{"compound": "Ag2AlTi", "space_group": "Cmcm", "method": "r2SCAN", "remark": "doubtful: the cell and its end members may not have kept one structure", "alloy formation enthalpy from the P63/mmc parent compounds TiAg3 and TiAl3 [meV per atom]": -20.97}